Calculated properties

Task: estimate the r²SCAN + spin-orbit coupling result for monoclinic Cu$_2$ZrSe$_3$ (C2/m, No. 12) (remark: The undoped crystal's own electrons and holes change the coefficient by 10 μV/K or more up to 10¹⁸ per cm³ at 600 K and up to 10¹⁹ at 900 K, and the second set's often at heavier doping and lower temperature too. Those values, of which some even have their sign reversed, hang on the gap, and on giving electrons and holes the same relaxation time. r2SCAN usually makes a gap too narrow. HSE06 gives these bands a gap of 1.01 eV).
Answer: undoped conductivity over relaxation time (third, 300 K) 2.6e-05 ×10¹⁸ per Ω m s, undoped conductivity over relaxation time (third, 600 K) 0.0098 ×10¹⁸ per Ω m s and undoped conductivity over relaxation time (third, 900 K) 0.094 ×10¹⁸ per Ω m s

Q: What does r²SCAN+rVV10 and r²SCAN give for hexagonal LiClO$_4$·3H$_2$O (P6$_3$mc, No. 186)?
A: The largest longitudinal e is 0.13 C/m², the largest longitudinal d is 3.6 pC/N, the largest shear d is 2.5 pC/N, the size of hydrostatic d is 4.4 pC/N, the largest longitudinal g is 67.3 mV m/N and the largest thickness coupling k2 is 1.0 %.

Task: estimate the r²SCAN + spin-orbit coupling result for hole carriers in hexagonal CsNdO$_2$ (P6$_3$/mmc, No. 194).
Answer: Seebeck coefficient at 300 K (doping 1e+18 per cm³) 725 μV/K, Seebeck coefficient at 300 K (doping 1e+19 per cm³) 528 μV/K, Seebeck coefficient at 300 K (doping 1e+20 per cm³) 335 μV/K and Seebeck coefficient at 300 K (doping 1e+21 per cm³) 169 μV/K

Q: What does r²SCAN and HSE06 give for CuCr4VSe8 (F-43m) (remark: signs depend on the cell's orientation)?
A: The piezoelectric strain coefficient (d14) is 2.4 pC/N.

Q: What does r²SCAN+rVV10 give for tetragonal ordered AlSb$_{0.5}$As$_{0.5}$ (P-4m2, No. 115) (remark: without LO-TO splitting)?
A: The top optical phonon is 367 cm⁻¹.

Q: What does r²SCAN+rVV10 and r²SCAN give for hexagonal BaAgAs (P-6m2, No. 187)?
A: The largest longitudinal e is 0.04 C/m², the largest longitudinal d is 0.5 pC/N, the largest shear d is 1.0 pC/N, the size of hydrostatic d is 0.0 pC/N, the largest longitudinal g is 2.6 mV m/N and the largest thickness coupling k2 is 0.0 %.

Task: estimate the r²SCAN+U and HSE06 result for calcite-type iron borate (R-3c, No. 167).
Answer: highest polar longitudinal frequency 1377 cm-1

Q: What does HSE06 + spin-orbit coupling give for hole carriers in N-niobium pentoxide (remark: The holes are so heavy that they may hop rather than move in bands, which the calculation assumes)?
A: The Seebeck coefficient at 300 K (doping 1e+18 per cm³) is 720 μV/K, the Seebeck coefficient at 300 K (doping 1e+19 per cm³) is 522 μV/K, the Seebeck coefficient at 300 K (doping 1e+20 per cm³) is 322 μV/K and the Seebeck coefficient at 300 K (doping 1e+21 per cm³) is 111 μV/K.

Q: What does r²SCAN+rVV10 and r²SCAN give for rhombohedral InS (indium monosulfide) (R3m, No. 160)?
A: The strongest Raman line is 144 cm-1, the strongest Raman line percent of area is 64, the strongest Raman line efficiency is 4700 ×10⁻⁹ per cm per sr, the total Raman efficiency is 7300 ×10⁻⁹ per cm per sr and the mean electronic permittivity is 6.25.

Task: estimate the r²SCAN+rVV10 result for orthorhombic In$_2$Te$_2$S (Imm2, No. 44) (T/K = 600).
Answer: median speed (heat carriers along the worst direction) 0.99 km/s and median lifetime (heat carriers along the worst direction) 11 ps

Q: What does r2SCAN give for orthorhombic Cu$_2$CdSiTe$_2$Se$_2$ (Fmm2, No. 42)?
A: The rms displacement along one axis (Si, 0 K) is 4.9 pm, the rms displacement along one axis (Si, 300 K) is 9.7 pm, the rms displacement along one axis (Cu, 0 K) is 5.4 pm, the rms displacement along one axis (Cu, 300 K) is 13.6 pm, the rms displacement along one axis (Se, 0 K) is 4.3 pm and the rms displacement along one axis (Se, 300 K) is 10.6 pm.

Task: estimate the r2SCAN result for B2 PdCu (Pm-3m).
Answer: superconducting temperature at other mu star (0.10) 0.00 K and superconducting temperature at other mu star (0.16) 0.00 K

When FeTe2 (Pnnm) is measured, the formation enthalpy is -17.2 kcal/mol (298 K).
Task: estimate the r2SCAN result for cubic FeTe$_2$ (iron ditelluride) (Pa-3, No. 205).
Answer: energy of formation 0.0 eV per atom

Q: What does r2SCAN give for monoclinic Ag$_2$SO$_3$ (silver sulfite) (P2$_1$/c, No. 14)?
A: The isochoric specific heat at 298 K is 0.392 J/(g K).

Task: estimate the r2SCAN result for monoclinic BaScF$_5$ (C2/c, No. 15) (remark: has imaginary modes).
Answer: electronic permittivity 2.59, refractive index 1.61, birefringence 0.019, reflectance below the gap 0.055, electronic polarisability 7.88 Å³ per formula unit and highest polar longitudinal frequency 591 cm-1

Task: estimate the r²SCAN+rVV10 and r²SCAN result for defect stannite ZnIn2Se4 (I-42m).
Answer: strongest infrared line 199 cm-1, strongest infrared line's intensity 690 km/mol, total infrared intensity 1222 km/mol and highest polar longitudinal frequency 241 cm-1

Task: estimate the r2SCAN result for Sr3Hf2O7 (Ccce).
Answer: nearest neighbours (Hf–O) 2.07 Å and nearest neighbours (Sr–O) 2.45 Å

Q: What does r²SCAN+rVV10 give for monoclinic Cd$_2$ZnTe$_3$ (Cc, No. 9) (T/K = 300)?
A: The cubic forces at classical thermal displacements percent of harmonic is 23, the four phonon percent of heat carrying phonons scattering is 22 and the tunnelling percent of conductivity is 3.

Q: What does HSE06 + spin-orbit coupling give for Cu2InAlSe4 (I-42m)?
A: The undoped Seebeck coefficient (a, 600 K) is -650 μV/K, the undoped Seebeck coefficient (a, 900 K) is -409 μV/K, the undoped Seebeck coefficient (c, 600 K) is -664 μV/K and the undoped Seebeck coefficient (c, 900 K) is -416 μV/K.

Q: What does r2SCAN give for tetragonal MnPt (platinum manganese) (P4/mmm, No. 123)?
A: The vibrational free energy (50 K) is 29 meV/atom, the vibrational free energy (100 K) is 25 meV/atom, the vibrational free energy (200 K) is 6 meV/atom, the vibrational free energy (298 K) is -25 meV/atom, the vibrational free energy (600 K) is -162 meV/atom and the vibrational free energy (1000 K) is -403 meV/atom.

Task: estimate the r2SCAN result for the inner-shell 2p electrons of Si atoms in α-ThSi2-type lanthanum disilicide (I4$_1$/amd, No. 141) (reference: silicon, in space group 227).
Answer: binding energy from the Fermi level 98.95 eV, binding energy shift 0.16 eV, initial state part of the shift 0.67 eV and screening part of the shift -0.50 eV

Task: estimate the r²SCAN+rVV10 result for SrCaY4S8 (R3m).
Answer: highest phonon frequency 361 cm-1, highest longitudinal phonon frequency at gamma 361 cm-1, mean phonon frequency 190 cm-1, Debye temperature of the mean phonon frequency 364 K, widest phonon gap 0 cm-1 and zero point energy 35.3 meV/atom

Q: What does r²SCAN and r²SCAN+rVV10 give for triclinic C$_{10}$H$_{10}$O$_6$ (P-1, No. 2)?
A: The highest polar longitudinal frequency is 3227 cm-1.

Q: What does r²SCAN+rVV10 give for monoclinic Rb$_2$TeSe$_4$ (C2/m, No. 12) (T/K = 300)?
A: The frequency below which heat is carried (50%) is 34 cm-1 and the frequency below which heat is carried (90%) is 96 cm-1.